Computed values

Calculations on the initially clean α-Al2O3(1-102) surface with 1.6 O atoms per nm² each replaced by 2 Cl (in-plane supercell area: 1.22 nm2) with RPBE//r²SCAN+rVV10 (remark: a rebuilt layer, which a real surface needn't reach) yield a change in the vacuum level from the unmodified surface, with potentials aligned deep in the slab of 0.98 eV.
With transition-state theory on HSE06-D3(BJ)//r²SCAN+rVV10, we obtain for the reaction Si-H* + Ga(NMe2)3 → Si-Ga(NMe2)2* + HNMe2 (ligand exchange on a hydrogen-ended surface) on Si(100)-(2×1), with one H on each dimer atom (1.18 nm² cell) (remark: not checked against measurements) a base-10 logarithm of the forward reaction rate constant (s⁻¹) from the adsorbed complex at 100 °C of 4.7, a base-10 logarithm of the forward reaction rate constant (s⁻¹) from the adsorbed complex at 200 °C of 6.5, a base-10 logarithm of the forward reaction rate constant (s⁻¹) from the adsorbed complex at 300 °C of 7.7 and a base-10 logarithm of the forward reaction rate constant (s⁻¹) from the adsorbed complex at 400 °C of 8.5.
Calculations on the gas-phase dissociative ionization e⁻ + Y(NH2)(NMe2)2 → Y(NMe2)2 + NH2⁺ + 2 e⁻ with ωB97M-V//ωB97X-D3(BJ) (remark: not checked against measurements) yield a 0 K thermochemical limit for the reaction of 15.33 eV.
With PBEsol (partly with r²SCAN force constants) + T-matrix and Boltzmann transport, we obtain for Pt on Zn's site in wurtzite ZnO (P63mc) (charge -1, 1 unpaired electron, Pt relaxed off the site, no free-carrier scattering, 1e20 defects/cm³, averaged over directions) (remark: the same calculation in r2SCAN missed its lab check on dopants that give free carriers; leaves out scattering by the defect's spin or reorientation) a κL (300 K, defect mass perturbation only) of 29.6 W m-1 K-1.
Calculations on an unsupported (100) film of bct (P42/mnm) AlN, 6 cation layers thick (hkl for a 5.3 × 5.3 × 3.1 Å cell, 2×1 in-plane cell, +3 H2O per face per 33 Å²) with r²SCAN+rVV10 (remark: not checked against measurements) yield a diagonal component of the surface stress tensor along the 6.19 Å cell edge (tension positive) of 0.26 N/m, a surface stress ⊥ 6.19 Å cell edge (+ tensile, − compressive) of 0.70 N/m and a shear surface stress along the 6.19 Å cell edge (absolute value) of 0.09 N/m.
Calculations on one Br atom on free-standing monolayer h-BN with a six-atom hole (one ring) whose 6 rim atoms each carry one H with RPBE-D3(0) on r²SCAN+rVV10 geometries (remark: r2SCAN+rVV10 missed the one such barrier measured; the atom probably desorbs more easily than it passes; partly strain, at r2SCAN+rVV10's lattice constant) yield a sheet-crossing barrier Eb referenced to the landing site of 1.11 eV.
Calculations on an Al substitutional next to a N substitutional in cubic diamond (C) (ground-state structure at each charge state q) with hybrid DFT (HSE06) yield a change in charged-state formation energy at EF = VBM, q = +1, hydrostatic ΔV/V = -1.5% of 413 meV, a change in charged-state formation energy at EF = VBM, q = +1, hydrostatic ΔV/V = +1.5% of -404 meV and a strain-induced shift in formation energy for the lowest-energy defect orientation, uniaxial stress along [110], -1% strain, q = +1, EF = E_VBM of 237 meV.
With HSE06 on r²SCAN geometries, we obtain for a Ga atom (with a share of the trapped electrons; neighbours O at 1.89, 1.93 and 1.96 Å; nearest metal Ga at 2.44 Å; 1.55 Å from the defect) at an O vacancy (charge 0; the missing O was bonded to 2 Ga and 1 Zn; nearest metals Ga at 1.6 Å, Ga at 1.9 Å, Zn at 2.6 Å, Ga at 3.0 Å and Ga at 3.1 Å) in a-InGaZnO (In:Ga:Zn = 1:2:1) (remark: such values missed their lab check; a learned potential made the glass; the sign means little, as η is near 1) a nuclear quadrupole coupling constant C_Q of ⁷¹Ga of -21.6 MHz and an electric field gradient asymmetry parameter of 0.90.
Calculations on an interstitial O atom close to the interface between SiO2 and 4H-SiC(1-100) (0.0 Å into the 4H-SiC from interface 2, bonded to 1 C + 1 Si at charge +1, bonded to 2 Si at charge -2, Fermi level at the VBM of 4H-SiC, against O2 molecules) with hybrid DFT (HSE06) (remark: one site in one model; the defect moves or rebonds away from this site; not checked against measurements) yield a formation energy (q = -2) of 4.74 eV.
Calculations on Si on Zr's site next to Si on Zr's site in monoclinic ZrO2 (P21/c) (charge -1, spin 1/2, about C1 symmetry, nucleus: Zr with 7 O at 2.02 to 2.29 Å, 3.26 Å from the atom with the most spin) with PBEsol on HSE06 geometries (remark: this charge is never the stable one) yield a ∫(ρ↑ − ρ↓) dV over the atom's Voronoi cell of 0.107 electrons.
Calculations on an O atom (bonded to 2 In and 2 Zn; 4.00 Å from the defect) at interstitial H (charge +1; as a hydroxyl; nearest metals In at 2.5 Å, In at 2.7 Å, In at 2.8 Å, Zn at 2.9 Å and Zn at 3.1 Å) in amorphous In-Ga-Zn oxide (In:Ga:Zn = 2:1:3) with DFT (r2SCAN) (remark: such values missed their lab check; a learned potential made the glass) yield a ¹⁷O quadrupole coupling C_Q (eQV_zz/h) of 3.53 MHz and an electric field gradient asymmetry parameter of 0.59.
With HSE06 ΔSCF on r²SCAN geometries, we obtain for a Ga atom (neighbours O at 1.83, 1.86 and 1.91 Å; H at 1.60 Å; nearest metal In at 2.94 Å; 1.6 Å from the defect) at an O vacancy with one H 2.0 Å away (charge -1; as H on metal; the missing O was bonded to 3 In and 1 Ga; the metals nearest to the vacant site are Ga at 1.8 Å, In at 1.8 Å, In at 2.2 Å, In at 2.4 Å and Ga at 3.8 Å) in a-InGaZnO (In:Ga:Zn = 3:2:1) (remark: not checked against measurements; a learned potential made the glass; it may ionize in a larger cell; metals trap two of the electrons, and in HSE06 such forms are almost never as stable as charge +1; without the cell's charged background, about 0.2 eV higher per unit of positive charge) a Ga 2p XPS binding energy shift vs. the mean over Ga atoms in the defect-free film of -0.42 eV.
Calculations on an O atom (bonded to 3 Ga at 1.82 to 2.03 Å) in a-Ga-Zn-O (cation ratio Ga:Zn = 2:1) (pristine, quenched model 7) with DFT (r2SCAN) (remark: such values missed their lab check; a learned potential made the glass) yield a ¹⁷O quadrupole coupling C_Q (eQV_zz/h) of 5.08 MHz and an electric field gradient asymmetry parameter of 0.47.
With transition-state theory on RPBE, we obtain for one Cr adatom at the A step of Co(0001), the step with a square microfacet (remark: the same calculation in r2SCAN+rVV10 missed its lab check on barriers; functionals disagree on its spin) a k_edge per path for hopping along the step foot (T = 25 °C) of 8.5e+07 s⁻¹, a k_edge per path for hopping along the step foot (T = 100 °C) of 7.1e+08 s⁻¹, a k_edge per path for hopping along the step foot (T = 250 °C) of 8e+09 s⁻¹ and a k_edge per path for hopping along the step foot (T = 400 °C) of 3.1e+10 s⁻¹.
With r²SCAN-D4/SMD//B3LYP-D4 with no outer waters and a literature proton hydration energy, we obtain for the reduction [Cu(C6H4O2)2]²⁻ + e⁻ = [Cu(C6H4O2)2]³⁻ in aqueous solution (ligand, in any protonation state: catecholate) (remark: the same calculation in ωB97M-V/SMD missed its lab check; the method's mean absolute error on like measurements is 0.26 V) an E⁰ vs. standard hydrogen electrode of -1.61 V.
Calculations on Ga-site Cu at a perfect 60° dislocation with Ga core in cubic GaAs (No. 216) (Burgers vector 1/2⟨110⟩, line along ⟨110⟩, glide plane (111), core structure: glide set, with a 5/7 ring and a single period, one defect per 16.0 Å of line) with DFT (r2SCAN) yield a nearest-neighbour distance of Cu in the bulk, charge state -2 of 2.35 Å and a Löwdin charge of Cu in the bulk, charge state -2 of 0.74 e.
Calculations on the recoil ejection of OH from the surface of Si0.5Ge0.5(100)-(2×1) with one H on each dimer atom, then O added at 13.1 per nm² (one run with OH recoiling as a unit at an initial 7.268 eV along the outward normal, bound to the surface by 1 O–Si bond, its O starting 0.26 Å below the uppermost atom, 1.22 nm² supercell at 0 K) with r²SCAN molecular dynamics yield a pull-back force on OH at 6.23 fs of 4.76 eV/Å, a pull-back force on OH at 13.83 fs of 3.59 eV/Å, a pull-back force on OH at 22.8 fs of 1.88 eV/Å, a pull-back force on OH at 34.8 fs of 0.84 eV/Å, a pull-back force on OH at 49.8 fs of 0.31 eV/Å and a pull-back force on OH at 66.3 fs of 0.21 eV/Å.
Calculations on the gas-phase formation of Ti(CH3)I3 and Ga(CH3)2I from TiI4 and Ga(CH3)3 via ligand exchange with PBE0-D3(BJ)//ωB97X-D3(BJ) (remark: not checked against measurements) yield an enthalpy of the singlet transition state for step 1 of 2 relative to the separated reactants at 298 K of 5.7 kJ mol⁻¹.
Calculations on the band of the bend of OH bonded to Ru and Si (mixed with the bend of CH bonded to two C and Ru; one mode per cell) at the reacting site after the step Ru(chd)(CO)3 → Ru(chd)(CO)2* + CO (chd = 1,3-cyclohexadiene) on α-cristobalite SiO2(101) with a single-silanol density of 4.9 nm⁻² (slab model with a cell area of 1.6 nm²) with DFT (PBEsol) (remark: such values missed their lab check in r2SCAN+rVV10; the product may have lower forms) yield a harmonic wavenumber of 1075 1/cm.
With PBEsol (partly with r²SCAN force constants) + T-matrix and Boltzmann transport, we obtain for a Br dopant on an O site in rhombohedral ZnInGaO4 (No. 160) (BTE-RTA, 300 K, ordered crystal model, O site in a 1 Ga/3 Zn coordination shell, defect charge q = +1, N_def = 1×10^20 cm^-3, phonon-electron scattering omitted) (remark: the same calculation in r2SCAN missed its lab check on dopants that give free carriers; the defect's scattering is probably a little low; the real, disordered material conducts heat much less well) a vibrational frequency below which modes carry 50% of the phonon heat flux of 1.3 THz and a cutoff phonon mean free path for 50% accumulation of κ_lat of 220 nm.
Calculations on tin-doped diamond (Fd-3m, 0.781% of C sites substituted, 1.4×10²¹ cm⁻³) (non-SOC calculation, ordered array of neutral impurities, host at its undoped r2SCAN lattice constants) with LAK on r²SCAN geometries (remark: not checked against measurements) yield a ratio of free-carrier concentration in the host bands to dopant concentration of 0.00.
With DFT-LDA, we obtain for layered hexagonal AlN co-doped with 8.33 cat% In and 8.33 cat% Y, held flat (σ = 0, single SQS configuration, Al40In4Y4N48) (remark: not checked against measurements) a cell parameter a of 3.366 Å and a c of 4.285 Å.
Calculations on interstitial H (charge +1) in a-In-Zn-O (cation ratio In:Zn = 2:1) with DFT (r2SCAN) (remark: not checked against measurements; a learned potential made the glass; with the core hole its sign may differ; some sites aren't minima in HSE06; some sites include a lasting rearrangement of the glass) yield a 1σ spread over 32 sites of the initial-state O 1s core-level shift, site-averaged over non-hydroxyl O atoms within 4 Å of the defect, relative to those atoms without the defect of 0.07 eV.
With PBEsol on HSE06 geometries, we obtain for a vanadium dopant on a Si site next to a vacant C site in 4H-SiC (4H polytype, charge +1, spin 1, on the hexagonal site of C and the hexagonal site of Si, about C3v symmetry, nucleus: Si with 4 C at 1.86 to 1.90 Å, 3.09 Å from the atom with the most spin, mean of 6 alike) a ∫(ρ↑ − ρ↓) dV over the atom's Voronoi cell of 0.009 electrons.
With ωB97X-D3(BJ), we obtain for the transition state of the gas-phase protolysis TiCl4 + HBr → TiBrCl3 + HCl (singlet path) a length of the Ti-Cl bond being cleaved of 2.43 Å, a Mayer bond order for the Ti-Cl bond being cleaved of 0.68, a length of the H-Br bond being cleaved of 1.69 Å, a Mayer bond order for the H-Br bond being cleaved of 0.45, a length of the developing titanium–bromine bond of 2.64 Å and a BO_Mayer(Ti–Br) of the forming bond of 0.65.
With PBEsol on HSE06 geometries, we obtain for Be on B's site next to Be on B's site in h-BN (P63/mmc) (at the measured lattice, charge +1, spin 3/2, about C1 symmetry, nucleus: N with 2 B at 1.42 to 1.44 Å and 1 Be at 1.57 Å, 2.75 Å from the atom with the most spin) a ¹⁴N isotropic hyperfine coupling constant of 1.46 MHz, a dipolar hyperfine coupling T of ¹⁴N (A∥ = A_iso + 2T) of 3.95 MHz, a quadrupolar coupling constant CQ for nitrogen-14 of 3.02 MHz and a ∫(ρ↑ − ρ↓) dV over the atom's Voronoi cell of 0.250 electrons.
Calculations on initially bare Ru(10-10), after adsorbing 26.2 H per nm² (0.92 nm² cell) with r²SCAN+rVV10 (remark: r2SCAN+rVV10's magnetism here may be an artefact) yield a back bonds broken per computational cell of 0.
Calculations on B-doped anatase TiO2 (3 B substituting for Ti and 1 interstitial B per 12 formula units) (lowest-energy arrangement identified, zero stress, space group P1, ideal anatase setting with a ≤ b, monodomain, clamped (constant-strain) response at 0 K) with DFT (PBEsol) (remark: the same calculation in r2SCAN+rVV10 missed its lab check) yield a mean static dielectric constant ε0 of 23.3, a static k-value in the a direction of 26.0, a static dielectric tensor component εbb of 26.9 and a static permittivity parallel to the c axis of 16.9.
With rev-vdW-DF2, we obtain for an ordered monolayer of the phosphonic acid C7H9O3P (R-PO(OH)2 → RPO3H* + H*, R = benzyl, H* on a surface anion) on bare rutile TiO2(110) (3.49 molecules/nm², 2 per cell) (remark: this kind of calculation missed its lab check; sensitive to the slab's thickness; protons moved, so the layer isn't quite the equation's product) a z_max(molecules) − z_max(uncoated surface), excluding H atoms of 6.2 Å.
Calculations on an ordered monolayer of the amine C18H39N (R-NH2 → RNH2*, R = octadecyl) on clean rhodium (111) surface with optB88-vdW on rev-vdW-DF2 geometries (remark: this kind of calculation missed its lab check) yield a surface density that minimises the energy per adsorbed molecule (4.02, 4.6 and 5.36 compared) of 4.02 molecules/nm².
Calculations on gaseous SiMe(NCO) (name: (isocyanato)(methyl)silicon) with binary-encounter-Bethe (BEB) theory on G0W0 levels//ωB97X-D3(BJ) (remark: not checked against measurements) yield a rate coefficient for ionization by electron impact (Maxwell–Boltzmann distribution, k_BT_e = 2 eV) of 3.6e-16 m³/s, a rate coefficient for ionization by electron impact (Maxwell–Boltzmann distribution, k_BT_e = 3 eV) of 2.6e-15 m³/s, a rate coefficient for ionization by electron impact (Maxwell–Boltzmann distribution, k_BT_e = 5 eV) of 1.6e-14 m³/s and a rate coefficient for ionization by electron impact (Maxwell–Boltzmann distribution, k_BT_e = 10 eV) of 7.8e-14 m³/s.
With LAK ΔSCF on r²SCAN geometries, we obtain for an O atom (neighbours Ga at 1.88 Å (which has 4 O), In at 2.08 Å (4 O), In at 2.13 Å (4 O); 2.35 Å from the defect) at an O vacancy (charge 0; the missing O was bonded to 3 In and 1 Ga; nearest metals In at 1.6 Å, In at 2.0 Å, Ga at 2.4 Å, In at 2.4 Å and In at 3.7 Å) in amorphous In-Ga oxide (In:Ga = 1:1) (remark: not checked against measurements; a learned potential made the glass) an O 1s XPS binding energy shift vs. the mean over O atoms in the defect-free film of -0.14 eV.